Simulation summary

At the r2SCAN+SOC level, a neutral Sc vacancy in ScRu2P2 in I4/mmm (25-atom cell, from the pure elements) (remark: doubtful: it includes the strain energy of another functional's geometry) shows a formation energy E_f of 3.06 eV.
According to r2SCAN+rVV10+SOC, a Fe_Pt center (site 2 of 4) in PtSeTe in P3m1, #156 (Fe doping level: 25%) has a density of states within about 0.4 eV of the Fermi energy of 0.448 states/eV per atom, a net spin magnetization integrated over the cell of 3.873 μ_B, a highest spin magnetic moment among all atomic sites of 3.404 μ_B and a maximum on-site orbital magnetic moment (absolute value) of 0.075 μ_B.
According to hybrid DFT (HSE06), a Co2AgCu(100) slab in I4/mmm, #139 (3.6 Å slab) (remark: doubtful: it includes the strain energy of another functional's geometry) has a specific surface energy of 1.30 J/m².
According to r2SCAN+rVV10, a HfCu2(11-20) slab in P6/mmm, #191 (6.3 Å slab) has a density of states within about 0.2 eV of the Fermi energy of 0.967 states/eV per atom.
According to rev-vdW-DF2, a 2D sheet of Pd5SnTe2 in I4/mmm, #139 (layer number N = 1) (remark: doubtful) has a work function φ of 4.49 eV.
According to hybrid DFT (HSE06), a neutral Va_Mg center (11-fold site) in BaMg6Zn4 in P-6m2, #187 (33-site supercell) has a density of states within about 0.4 eV of the Fermi energy of 0.379 states/eV per atom.
According to r2SCAN+rVV10, a Bi_Sb center (next to 3 Cr and 3 Fe) in CrFe3Sb4 in P-3m1, #164 (1 in every 16 substituted) (remark: doubtful: it includes the strain energy of another functional's geometry) has a substitution energy E_sub of 0.25 eV.
At the DFT (r2SCAN) level, a C_B center in Ta5GaB2 in Fmmm, #69 (1 in every 8 substituted) shows a substitution energy E_sub of 0.82 eV.